[r2SCAN] GaAs (gallium arsenide), nitrogen at the arsenic position neighboring oxygen at the arsenic position, charge +1, Cs symmetry, local vibrational mode: the 5th highest of 6: harmonic ¹⁶O → ¹⁸O isotope shift for the defect O atom = -21.0 cm-1
[r2SCAN] HfSiO4 (hafnium silicate) [I4_1/amd], titanium at the hafnium position neighboring a hydrogen interstitial, charge 0, C1 symmetry, local vibrational mode: the 2nd highest of 3, in a phonon gap (remark: its lab check passed, but had no case like this): ¹⁶O → ¹⁸O isotope shift of the harmonic frequency for an O atom 0.98 Å from the defect H atom = -21.8 cm-1
[r2SCAN] Ge (germanium), substitutional boron neighboring a lithium interstitial, at the measured lattice, charge 0, C3v symmetry, local vibrational mode: the highest of 4, mainly a stretch of Ge-B (remark: may depend on the cell's size and k-points): harmonic frequency shift on replacing the defect's ⁷Li with ⁶Li = 2.3 cm-1, harmonic vibrational frequency shift on substituting ¹⁰B for the defect's ¹¹B = 25.3 cm-1
[r2SCAN] zinc-blende boron arsenide, arsenic antisite on the boron site neighboring carbon at the arsenic position, charge -1, C3v symmetry, local vibrational mode: the 4th highest of 4, 2-fold degenerate, in a phonon gap (remark: its lab check passed, but had no case like this; the cell may be too small; may depend on the cell's size and k-points): ¹²C→¹³C isotope shift of the harmonic frequency for the defect's C atom = -4.6 cm-1